| crystal | system | functional | shortest bond from adsorbate Ir to surface Ir [Å] | shortest adsorbate-to-substrate C–Ir bond distance [Å] | max. Ir-C bond length (adsorbate) [Å] | max. C-O bond length (adsorbate) [Å] | d(Ir–O) in the adsorbate [Å] | longest C-C bond length in the adsorbate [Å] |
|---|---|---|---|---|---|---|---|---|
| Ir(hfac)(CO)2 adsorbed on Ir(111) precovered with 5.0 O per nm² | 1.61 nm² cell, hfac: hexafluoroacetylacetonate | rev-vdW-DF2 | 2.59 | 1.97 | 2.06 | 1.28 | 2.05 | 1.55 |